1. Si(111) terminated with one H per outermost Si atom, etch step I(g) → I (on the site's own Ge), with the surface's Ge-I parted (the first reaction of I• near the Ge-Si back bond of (*Si)GeI3), 1.15 nm^2 surface supercell: transition-state theory on HSE06-D3(BJ)//r2SCAN+rVV10 with a ωB97M-V cluster correction (remark: r2SCAN+rVV10 missed its lab check on barriers; a barrierless path may exist; another bond may react more easily; its electronic state is in doubt; semilocal DFT tends to lower or remove radicals' barriers) log10 of the rate constant of crossing the barrier in s⁻¹ (from the adsorbed state, 25 °C) -11.5, log10 of the rate constant of crossing the barrier in s⁻¹ (from the adsorbed state, 250 °C) -1.1, log10 of the rate constant of crossing the barrier in s⁻¹ (from the adsorbed state, 600 °C) 4.4
2. alpha-cristobalite SiO$_2$ (101) surface, single silanol coverage 4.9 /nm², reaction O-WCl4* + AlHMe2 → O-WHCl3* + AlMe2Cl (ligand swap with a co-reactant; following O-H* + WCl5 → O-WCl4* + HCl; the grafted W is bonded to one O and one OH of the surface), periodic surface cell, 1.63 nm²: transition-state theory on r2SCAN+rVV10 (remark: not checked against measurements; the products lie above the transition state) log10 of the rate constant of crossing the barrier in s⁻¹ (from the adsorbed state, 100 °C) 9.6, log10 of the rate constant of crossing the barrier in s⁻¹ (from the adsorbed state, 200 °C) 10.1, log10 of the rate constant of crossing the barrier in s⁻¹ (from the adsorbed state, 300 °C) 10.5, log10 of the rate constant of crossing the barrier in s⁻¹ (from the adsorbed state, 400 °C) 10.7
3. Ge-terminated Si(001)-(2×1), clean apart from the reaction site, with Ge as the top atomic layer, reaction BH* → B* + H* (decomposition of an adsorbed fragment; the group's H moves to a surface Ge atom that is two bonds from its site) bridging the two atoms of one dimer (Ge and Ge), periodic surface cell, 2.36 nm²: transition-state theory on HSE06-D3(BJ)//r2SCAN+rVV10 (remark: r2SCAN+rVV10 missed its lab check on barriers) log10 of the rate constant of crossing the barrier in s⁻¹ (400 °C) 1.0, log10 of the rate constant of crossing the barrier in s⁻¹ (600 °C) 3.9, log10 of the rate constant of crossing the barrier in s⁻¹ (800 °C) 5.6, log10 of the rate constant of crossing the barrier in s⁻¹ (1000 °C) 6.9